First-principles data

Calculations on InNi₂Pd (P4/mmm) with DFT (r2SCAN) yield a C12 of 142.6 GPa, a C13 of 138.9 GPa, a C33 of 204.3 GPa, a C44 of 96.20 GPa, a highest spin magnetic moment among all atomic sites of 0.438 μ_B and a Poisson's ratio ν_H in the Hill approximation of 0.324.